Calculated properties

[harmonic transition-state theory on RPBE//rev-vdW-DF2] formation of 2 OH* from H₂O₂* on Rh(111) at a precoverage of 3.0 PF₃ nm⁻², slab cell with a surface area of 1.01 nm²: log10 k_f(200 °C) in s⁻¹ = 9.7, log10 k_f(300 °C) in s⁻¹ = 10.1, log10 k_f(400 °C) in s⁻¹ = 10.5, lg(k_rev/s⁻¹) at 300 °C, site-normalised, unit coverages = -9.6